First-principles data

PET-OMAD-S (machine-learned potential) gives tetragonal ordered Mg$_{0.5}$Zn$_{0.5}$S (I$\bar{4}$2d) a volume of 20.8 Å³/atom. PET-MAD-S 1.6 (machine-learned potential) predicts that tetragonal Mg$_{2}$GeSiAs$_{4}$ (I$\bar{4}$2m) has a volume of 24.1 Å³/atom. PET-MAD-S 1.6 (machine-learned potential) gives tetragonal MgZn$_{2}$O$_{3}$ (I4/mmm) ((001) biaxial strain, ε = -1.6%) a volume of 9.4 Å³/atom. MACE-MPA-0 (machine-learned potential) predicts that Rb2CaCl2I2 (I4/mmm) has a volume of 39.5 Å³/atom.